Computed values

According to strained cells' stresses (r2SCAN+rVV10), GeSeS in I2_12_12_1 (temperature: 900, bands: hse06, carriers: holes, doping: 19) has a longitudinal modulus used as AMSET input of 46 GPa. At the strained cells' stresses (r2SCAN+rVV10) level, BeMgTe2 in I-42d shows a longitudinal modulus used as AMSET input of 79 GPa. According to strained cells' stresses (r2SCAN+rVV10), YSb3S6 in P2_1/m has a longitudinal modulus used as AMSET input of 62 GPa. At the strained cells' stresses (r2SCAN) level, ZnMgSi2Sb4 in I-4 shows a longitudinal modulus used as AMSET input of 89 GPa. At the strained cells' stresses (r2SCAN) level, Cu2SiS3 in Cmc2_1 shows a longitudinal modulus used as AMSET input of 141 GPa. According to strained cells' stresses (r2SCAN+rVV10), orthorhombic zinc tin nitride in Pna2_1 (temperature: 600, carriers: holes, doping: 19) has a longitudinal modulus used as AMSET input of 248 GPa. According to strained cells' stresses (r2SCAN), Sn2Mg2As3P in C2 has a longitudinal modulus used as AMSET input of 91 GPa. At the strained cells' stresses (r2SCAN+rVV10) level, VMg2N3 in Cmc2_1 shows a longitudinal modulus used as AMSET input of 208 GPa. According to strained cells' stresses (r2SCAN+rVV10), orthorhombic germanium selenide has a longitudinal modulus used as AMSET input of 56 GPa. At the strained cells' stresses (r2SCAN+rVV10) level, defect chalcopyrite CdAl2Se4 in I-4 shows a longitudinal modulus used as AMSET input of 69 GPa. At the strained cells' stresses (r2SCAN+rVV10) level, AlNa3As2 in Ibam (temperature: 300, carriers: electrons, doping: 19) shows a longitudinal modulus used as AMSET input of 46 GPa. According to strained cells' stresses (r2SCAN+rVV10), Sn4TeS3 in Pm (temperature: 600, bands: hse06, carriers: electrons, doping: 19) has a longitudinal modulus used as AMSET input of 58 GPa. According to strained cells' stresses (r2SCAN+rVV10), Cd2Cs2S3 in C2/m has a longitudinal modulus used as AMSET input of 44 GPa. According to strained cells' stresses (r2SCAN+rVV10), Cd5Te4S in R3m has a longitudinal modulus used as AMSET input of 63 GPa. According to strained cells' stresses (r2SCAN), KCaBiCl6 in P21 (temperature: 900, bands: hse06, carriers: electrons, doping: 19) has a longitudinal modulus used as AMSET input of 26 GPa. At the strained cells' stresses (r2SCAN+rVV10) level, Zn2Sn2Sb3P in C2 (temperature: 600, carriers: electrons, doping: 19) shows a longitudinal modulus used as AMSET input of 96 GPa. According to strained cells' stresses (r2SCAN), InZn2PN4 in Pmn2_1 has a longitudinal modulus used as AMSET input of 299 GPa. According to DFT (r2SCAN), ternary skutterudite Rh2Ge3Se3 (temperature: 600, carriers: holes, doping: 19) has a longitudinal modulus used as AMSET input of 201 GPa. According to strained cells' stresses (r2SCAN), GaInAg2S4 in I-4 has a longitudinal modulus used as AMSET input of 86 GPa. At the strained cells' stresses (r2SCAN) level, GaSc3O6 in R-3 shows a longitudinal modulus used as AMSET input of 304 GPa. At the strained cells' stresses (r2SCAN+rVV10) level, La2PbTe4 in I-42d shows a longitudinal modulus used as AMSET input of 81 GPa. At the strained cells' stresses (r2SCAN) level, MoGa2O6 in P4_2/mnm (temperature: 900, bands: hse06, carriers: holes, doping: 19) shows a longitudinal modulus used as AMSET input of 358 GPa. According to strained cells' stresses (r2SCAN+rVV10), Cd4GeSe6 in Cc has a longitudinal modulus used as AMSET input of 61 GPa. At the strained cells' stresses (r2SCAN) level, AlZnBS4 in I-4 shows a longitudinal modulus used as AMSET input of 117 GPa. At the strained cells' stresses (r2SCAN+rVV10) level, BiBa3N in P6_3/mmc (temperature: 600, carriers: holes, doping: 19) shows a longitudinal modulus used as AMSET input of 51 GPa. According to strained cells' stresses (r2SCAN+rVV10), Zn4MgSe5 in I-4 (temperature: 900, bands: hse06, carriers: electrons, doping: 19) has a longitudinal modulus used as AMSET input of 99 GPa. According to strained cells' stresses (r2SCAN), Cu4CdZnSn2S8 in P-42m has a longitudinal modulus used as AMSET input of 112 GPa. According to strained cells' stresses (r2SCAN), Ca3BN3 in P4/mmm has a longitudinal modulus used as AMSET input of 128 GPa. According to strained cells' stresses (r2SCAN), CuIn5Se4S4 in P-42m has a longitudinal modulus used as AMSET input of 60 GPa. At the strained cells' stresses (r2SCAN+rVV10) level, HfAgRbTe3 in P2_1/m shows a longitudinal modulus used as AMSET input of 46 GPa. According to strained cells' stresses (r2SCAN), AlGaCu2S4 in I-4 has a longitudinal modulus used as AMSET input of 139 GPa. According to strained cells' stresses (r2SCAN), VLaN3 in P2_1/c (temperature: 900, bands: hse06, carriers: electrons, doping: 19) has a longitudinal modulus used as AMSET input of 155 GPa.